First-principles data

HSE06+SOC gives hole carriers in monoclinic silicon pyrophosphate [P2_1/c] (remark: The holes are so heavy that they may hop rather than move in bands, which the calculation assumes) a Seebeck coefficient at 300 K (doping 1e+18 per cm³) of 742 μV/K, a Seebeck coefficient at 300 K (doping 1e+19 per cm³) of 544 μV/K, a Seebeck coefficient at 300 K (doping 1e+20 per cm³) of 345 μV/K and a Seebeck coefficient at 300 K (doping 1e+21 per cm³) of 140 μV/K.

r2SCAN+SOC gives hole carriers in Sr4Hf3TiO12 [P-1] a Seebeck coefficient at 300 K (doping 1e+18 per cm³) of 737 μV/K, a Seebeck coefficient at 300 K (doping 1e+19 per cm³) of 539 μV/K, a Seebeck coefficient at 300 K (doping 1e+20 per cm³) of 344 μV/K and a Seebeck coefficient at 300 K (doping 1e+21 per cm³) of 168 μV/K.

r2SCAN+SOC predicts that hole carriers in LaMg2NbN4 [Pmn2_1] has a Seebeck coefficient at 300 K (doping 1e+18 per cm³) of 644 μV/K, a Seebeck coefficient at 300 K (doping 1e+19 per cm³) of 446 μV/K, a Seebeck coefficient at 300 K (doping 1e+20 per cm³) of 253 μV/K and a Seebeck coefficient at 300 K (doping 1e+21 per cm³) of 95 μV/K.

r2SCAN+SOC gives electrons in the conduction band of SrP2 [P2_1/c] (remark: The undoped crystal's own electrons and holes change the coefficient by 10 μV/K or more up to 10¹⁸ per cm³ at 900 K, and the second set's often at heavier doping and lower temperature too. Those values hang on the gap, and on giving electrons and holes the same relaxation time. r2SCAN usually makes a gap too narrow. HSE06 gives these bands a gap of 1.44 eV) a Seebeck coefficient at 300 K (doping 1e+18 per cm³) of -436 μV/K, a Seebeck coefficient at 300 K (doping 1e+19 per cm³) of -242 μV/K, a Seebeck coefficient at 300 K (doping 1e+20 per cm³) of -90 μV/K and a Seebeck coefficient at 300 K (doping 1e+21 per cm³) of -50 μV/K.

r2SCAN+SOC gives electrons in the conduction band of yttrium oxycyanamide [P-3m1] a Seebeck coefficient at 300 K (doping 1e+18 per cm³) of -470 μV/K, a Seebeck coefficient at 300 K (doping 1e+19 per cm³) of -276 μV/K, a Seebeck coefficient at 300 K (doping 1e+20 per cm³) of -112 μV/K and a Seebeck coefficient at 300 K (doping 1e+21 per cm³) of -55 μV/K.

HSE06+SOC gives electrons in the conduction band of CuGe2P3 [Cc] a Seebeck coefficient at 300 K (doping 1e+18 per cm³) of -362 μV/K, a Seebeck coefficient at 300 K (doping 1e+19 per cm³) of -181 μV/K, a Seebeck coefficient at 300 K (doping 1e+20 per cm³) of -57 μV/K and a Seebeck coefficient at 300 K (doping 1e+21 per cm³) of -38 μV/K.

HSE06+SOC predicts that electrons in the conduction band of La3AgO6 [P2/m] has a Seebeck coefficient at 300 K (doping 1e+18 per cm³) of -586 μV/K, a Seebeck coefficient at 300 K (doping 1e+19 per cm³) of -389 μV/K, a Seebeck coefficient at 300 K (doping 1e+20 per cm³) of -200 μV/K and a Seebeck coefficient at 300 K (doping 1e+21 per cm³) of -49 μV/K.

r2SCAN+SOC gives hole carriers in TlAlSe2 [I4/mcm] (remark: The undoped crystal's own electrons and holes change the coefficient by 10 μV/K or more up to 10¹⁸ per cm³ at 600 K and up to 10¹⁹ at 900 K, and the second set's often at heavier doping and lower temperature too. Those values hang on the gap, and on giving electrons and holes the same relaxation time. r2SCAN usually makes a gap too narrow. HSE06 gives these bands a gap of 0.79 eV) a Seebeck coefficient at 300 K (doping 1e+18 per cm³) of 516 μV/K, a Seebeck coefficient at 300 K (doping 1e+19 per cm³) of 320 μV/K, a Seebeck coefficient at 300 K (doping 1e+20 per cm³) of 134 μV/K and a Seebeck coefficient at 300 K (doping 1e+21 per cm³) of 26 μV/K.